Simulation summary

W2C (P-31m), dissolved Cr, rich limits set by the pure elements or spontaneous vacancies, ignoring other compounds by PBEsol on r2SCAN geometries (remark: not checked against measurements) → activation energy for interstitial diffusion at equilibrium under W-rich conditions, referenced to the most stable site 5.16 eV, activation energy for interstitial diffusion at equilibrium under C-rich conditions, referenced to the most stable site 5.26 eV
NiSi (Pnma), dissolved V, rich limits set by the pure elements or spontaneous vacancies, ignoring other compounds by RPBE on r2SCAN geometries (remark: not checked against measurements) → activation energy for interstitial diffusion at equilibrium under Ni-rich conditions, referenced to the most stable site 3.32 eV, activation energy for interstitial diffusion at equilibrium under Si-rich conditions, referenced to the most stable site 3.81 eV
ZrB₂ (zirconium diboride) (No. 191), Pt in solid solution, rich limits set by the pure elements or spontaneous vacancies, ignoring other compounds by RPBE on r2SCAN geometries (remark: not checked against measurements; may not be converged with the cell's size; this route is in doubt) → activation energy for interstitial diffusion at equilibrium under Zr-rich conditions, referenced to the most stable site 9.17 eV, activation energy for interstitial diffusion at equilibrium under B-rich conditions, referenced to the most stable site 8.96 eV
RuSi (Pm-3m), dissolved Zn, rich limits set by the pure elements or spontaneous vacancies, ignoring other compounds by PBEsol on r2SCAN geometries (remark: not checked against measurements) → activation energy for interstitial diffusion at equilibrium under Ru-rich conditions, referenced to the most stable site 7.80 eV, activation energy for interstitial diffusion at equilibrium under Si-rich conditions, referenced to the most stable site 6.88 eV
HfB2 (P6/mmm), dissolved Os, rich limits set by the pure elements or spontaneous vacancies, ignoring other compounds by PBEsol on r2SCAN geometries (remark: not checked against measurements; may not be converged with the cell's size; this route is in doubt) → activation energy for interstitial diffusion at equilibrium under Hf-rich conditions, referenced to the most stable site 8.57 eV, activation energy for interstitial diffusion at equilibrium under B-rich conditions, referenced to the most stable site 11.81 eV
HfC (hafnium monocarbide) (No. 225), Mo in solid solution, rich limits set by the pure elements or spontaneous vacancies, ignoring other compounds by optB86b-vdW on r2SCAN geometries (remark: not checked against measurements) → activation energy for interstitial diffusion at equilibrium under Hf-rich conditions, referenced to the most stable site 9.12 eV, activation energy for interstitial diffusion at equilibrium under C-rich conditions, referenced to the most stable site 10.54 eV
ZrC (zirconium monocarbide) (No. 225), Mg in solid solution, rich limits set by the pure elements or spontaneous vacancies, ignoring other compounds by optB86b-vdW on r2SCAN geometries (remark: not checked against measurements) → activation energy for interstitial diffusion at equilibrium under Zr-rich conditions, referenced to the most stable site 4.60 eV, activation energy for interstitial diffusion at equilibrium under C-rich conditions, referenced to the most stable site 5.79 eV
NbSi₂ (niobium disilicide) (No. 180), Mg in solid solution, rich limits set by the pure elements or spontaneous vacancies, ignoring other compounds by r2SCAN (remark: not checked against measurements) → activation energy for interstitial diffusion at equilibrium under Nb-rich conditions, referenced to the most stable site 4.85 eV, activation energy for interstitial diffusion at equilibrium under Si-rich conditions, referenced to the most stable site 4.05 eV
Ni₃Si (trinickel silicide) (No. 221), Re in solid solution, rich limits set by the pure elements or spontaneous vacancies, ignoring other compounds by optB86b-vdW on r2SCAN geometries (remark: not checked against measurements) → activation energy for interstitial diffusion at equilibrium under Ni-rich conditions, referenced to the most stable site 5.46 eV, activation energy for interstitial diffusion at equilibrium under Si-rich conditions, referenced to the most stable site 4.83 eV
MoN (Pnma), dissolved Cr, rich limits set by the pure elements or spontaneous vacancies, ignoring other compounds by PBEsol on r2SCAN geometries (remark: not checked against measurements; the perfect host can distort, which makes this less sure; this route is in doubt) → activation energy for interstitial diffusion at equilibrium under Mo-rich conditions, referenced to the most stable site 7.98 eV, activation energy for interstitial diffusion at equilibrium under N-rich conditions, referenced to the most stable site 9.05 eV
Pd₂Si (palladium silicide) (No. 189), Ge in solid solution, rich limits set by the pure elements or spontaneous vacancies, ignoring other compounds by PBEsol on r2SCAN geometries (remark: not checked against measurements) → activation energy for interstitial diffusion at equilibrium under Pd-rich conditions, referenced to the most stable site 5.39 eV, activation energy for interstitial diffusion at equilibrium under Si-rich conditions, referenced to the most stable site 3.26 eV